DFT results

[DFT-PBEsol] amorphous solid W80C20, prepared by the melt-quenching technique (remark: a learned potential made the glass): gravimetric density = 17.9 g/cc
[HSE06 ΔSCF on r²SCAN+rVV10 geometries] gaseous N,N-dimethylpropylamine (NMe2Pr), C atom (bonded to 3 H and N; one of 2 alike), free gas-phase molecule: C 1s CEBE (vs. vacuum, calibrated to one measured line) = 291.15 eV, C 1s binding energy shift relative to C bonded to 4 H in gas-phase CH4 = 0.31 eV
[RPBE] nickel at the coincidence-lattice interface between the (111) face of Cu and the (0001) face of Ru, areal solute density 1/0.72 nm⁻², commensurate 13:12 surface cells, θ = 16.1°, ε(Ru) = -2.7%, -2.7% (remark: not checked against measurements; an idealized interface, with no sites tried inside the Ru): lowest segregation energy, referenced to a substitutional site in bulk Cu (negative values favour segregation) = -0.03 eV
[scalar-relativistic Hartree-Fock] neutral I atom interacting with a neutral Hg atom in vacuum, lowest unrestricted SCF solution located (remark: unlike r2SCAN's): number of spin-up minus spin-down electrons with the atoms 0.6 Å apart = 5, number of spin-up minus spin-down electrons with the atoms 0.9 Å apart = 3
[r²SCAN ΔSCF on r²SCAN+rVV10 geometries] (0001) face of ruthenium with 25% of its hcp hollows filled by oxygen in a 2×2 superstructure, C atom (bonded to 3 H and Si; C-Si 1.89 Å) of intact adsorbed SiMe3(NEt2), surface concentration Γ = 0.99 nm⁻² (remark: its lab check passed, but had no case like this): BE(C 1s) relative to the Fermi edge with single-line experimental calibration = 283.59 eV
[RPBE] one Cu atom adsorbed on two Pd monolayers grown pseudomorphically on W(110) (remark: not checked against measurements; probably depends on the cell's size; the added element's arrangement is assumed): activation barrier for atomic exchange between the adatom and the surface layer = 0.977 eV
[PBE0-D3(BJ)] gaseous Ti(SiH3)(OMe)3: electric dipole moment = 3.41 D, HOMO eigenvalue = -6.60 eV, calculated ε_LUMO − ε_HOMO = 5.60 eV, ZPE = 391.1 kJ/mol, standard-state entropy at 298 K = 514 J/(mol K), harmonic IR peak position of the most intense band = 1227 cm-1
[DFT-PBEsol] B at the Ir/TiN coincidence phase boundary with (111) planes facing each other and N-terminated TiN, Γ = 1/1.02 atoms/nm², 16:13 interface supercell, twisted by 13.9°, TiN lattice strained 0.8% and 0.8% (remark: the same calculation in r2SCAN missed its lab check; an idealized interface, with no sites tried inside the TiN): Rice-Wang change in work of separation per solute atom, solute on the TiN fracture surface (negative if embrittling) = -1.58 eV
[DFT (LDA)] gallium-doped wurtzite Al0.75Sc0.25N (16.7% of cation sites), (0001) film, 0% biaxial strain, one Al28Sc12Ga8N48 SQS, single-domain (remark: the same calculation in r2SCAN+rVV10 missed its lab check): effective d33 of a film clamped by its substrate, along the film normal = 8.93 pm/V
[B2GP-PLYP-D3(BJ)//ωB97X-D3(BJ)] gas-phase dissociation SnMe(NH2)2 → SnMe(NH2) + NH2 (remark: not checked against measurements): bond strength (BDE, 0 K) = 1.54 eV
[hybrid DFT (HSE06)] silicon-I, complex of interstitial C and interstitial F, charge 0, spin 1/2, about Cs symmetry, nucleus: Si with 1 F at 1.66 Å, 1 C at 1.79 Å and 2 Si at 2.31 Å, 1.79 Å from the atom with the most spin (remark: sensitive to the k-mesh): atomic spin population (Voronoi partitioning) = 0.010 electrons, PAW-sphere s spin population of the atom = -0.005 electrons, spin-up minus spin-down p occupation in the atom's PAW sphere = -0.010 electrons, Nd↑ − Nd↓ in the atom's PAW sphere = 0.015 electrons
[LC-ωPBE-D3(BJ)/SMD//B3LYP-D4] aqueous cleavage of the Si-P bond of SiH2(OH)-PH2 (a cluster model of phosphorus-doped silicon) by OH⁻, 3 added explicit waters, c(etchant) = 1 mol/L, along the associative path (remark: this method missed its lab check): Gibbs energy ΔG of the post-reactive complex relative to the reactants at infinite separation (25 °C) = -66.5 kJ/mol